Computed values

K2HfNbO6 [Fm-3m], Ba-on-K substitution, 1 in 8; HISS; density of states within about 0.4 eV of the Fermi level: 0.340 states/eV per atom
Zr4AlC3 [P63/mmc], neutral C vacancy defect (site 1 of 2), 48-atom cell; DFT-r2SCAN; density of states within about 0.4 eV of the Fermi level: 0.286 states/eV per atom
Ti4ZnInN2 [P-6m2], S-on-N substitution, 1 in 8; r2SCAN+D3(BJ)-ATM; density of states within about 0.4 eV of the Fermi level: 0.461 states/eV per atom
Ta3C2 [R-3m], Sc substituting for Ta (6-fold site), 1 in 21; r2SCAN-L; density of states within about 0.4 eV of the Fermi level: 0.302 states/eV per atom
Y8P3Te4Se [R-3m]; DFT-PBEsol; density of states within about 0.4 eV of the Fermi level: 0.363 states/eV per atom
TiPt2SSe5 [P3m1], neutral Se vacancy (site 2 of 5), 36-atom cell; DFT-r2SCAN; density of states within about 0.4 eV of the Fermi level: 0.252 states/eV per atom
Ta2W4Mo [Cm], neutral W vacancy defect (site 1 of 4), 28-atom cell; DFT-PBEsol; density of states within about 0.4 eV of the Fermi level: 0.596 states/eV per atom
Ti3C [Immm]; MS0; density of states within about 0.4 eV of the Fermi level: 0.835 states/eV per atom
RuAsO4 [I41md]; OFR2; density of states within about 0.4 eV of the Fermi level: 0.384 states/eV per atom
SrGa2Al6 [P4/mmm], neutral Al-on-Ga antisite, 36-atom cell; DFT-HSE06; density of states within about 0.4 eV of the Fermi level: 0.354 states/eV per atom
Y10In3Te3 [P-62m], Se substituting for Te, 1 in 6; DFT-r2SCAN; density of states within about 0.4 eV of the Fermi level: 0.689 states/eV per atom
Y3TaPt12 [P4/mmm], neutral Y vacancy defect (site 1 of 2), 32-atom cell; vdW-DF3-opt2; density of states within about 0.4 eV of the Fermi level: 0.613 states/eV per atom
Ti3Zr2C2N3 [C2/m], Hf-on-Zr substitution, 16.7% Hf; DFT-r2SCAN; density of states within about 0.4 eV of the Fermi level: 0.311 states/eV per atom
Ga6NAs4Sb [Cm]; DFT-HSE06; density of states within about 0.4 eV of the Fermi level: 0.059 states/eV per atom
Hf4ZrSe8Te2 [Cm]; DFT (LDA); density of states within about 0.4 eV of the Fermi level: 0.197 states/eV per atom
RuRhAl12 [Amm2], neutral B in an interstitial position, 28-atom cell; WC; density of states within about 0.4 eV of the Fermi level: 0.319 states/eV per atom
Sr2IrZn [R3m], Zr substituting for Sr (site 1 of 2), 1 in 14; DFT-r2SCAN; density of states within about 0.4 eV of the Fermi level: 0.593 states/eV per atom
CoPt2Ni2 [I4mm], Pb-on-Pt substitution (next to 4 Co, 4 Ni and 4 Pt), 1 in 10; r2SCAN+rVV10; density of states within about 0.4 eV of the Fermi level: 0.919 states/eV per atom; spin polarisation near the Fermi level: -62.91 %; net spin moment of the cell: 20.53 μB; largest spin moment on one atom: 2.090 μB
W2Al5 [P4/mbm], neutral Al vacancy defect (site 2 of 2), 42-atom cell; mBEEF (remark: doubtful: a label or description may not fit the structure that was computed); density of states within about 0.4 eV of the Fermi level: 0.453 states/eV per atom
ScNi6Ge4 [P-6m2], Sn-on-Ge substitution (9-fold site), 1 in 12; DFT-HSE06; density of states within about 0.4 eV of the Fermi level: 0.376 states/eV per atom
W3Mo3Al2 [R32], neutral Al-on-Mo antisite, 32-atom cell; DFT-r2SCAN; density of states within about 0.4 eV of the Fermi level: 0.424 states/eV per atom
SrRu2Ga5 [C2/m]; r2SCAN+D3(BJ)-ATM; density of states within about 0.4 eV of the Fermi level: 0.497 states/eV per atom
Co3NiAs3S5 [R3]; DFT (LDA); density of states within about 0.4 eV of the Fermi level: 0.542 states/eV per atom
Ti3Ru [Cmcm]; r2SCAN+rVV10; density of states within about 0.4 eV of the Fermi level: 0.935 states/eV per atom
Ru6Al5P [C2/m], Ga-on-Al substitution (site 2 of 3), 1 in 10; DFT-HSE06; density of states within about 0.4 eV of the Fermi level: 0.429 states/eV per atom
Ti3Nb3Ge4 [C2]; N12; density of states within about 0.4 eV of the Fermi level: 0.491 states/eV per atom
WTiMo2S8 [P3m1]; r2SCAN-L; density of states within about 0.4 eV of the Fermi level: 0.152 states/eV per atom
SnMoSe4 [Cm], neutral Mo vacancy defect, 36-atom cell; DFT-HSE06; density of states within about 0.4 eV of the Fermi level: 0.202 states/eV per atom
Sr2Pt4CuAl3 [P-4m2], In-on-Al substitution (4-fold site), 1 in 12; DFT-HSE06; density of states within about 0.4 eV of the Fermi level: 0.374 states/eV per atom
SrNi4O8 [R-3m], N substituting for O (site 2 of 2), 1 in 16; DFT-r2SCAN; density of states within about 0.4 eV of the Fermi level: 0.336 states/eV per atom; spin polarisation near the Fermi level: 58.40 %; net spin moment of the cell: 2.997 μB; largest spin moment on one atom: 1.167 μB
L12 Ni3Ge; optB86b-vdW; density of states within about 0.4 eV of the Fermi level: 0.688 states/eV per atom
ordered Hf0.125Zr0.875N [C2/m], F-on-N substitution (site 4 of 4), 1 in 24; DFT-r2SCAN; density of states within about 0.4 eV of the Fermi level: 0.329 states/eV per atom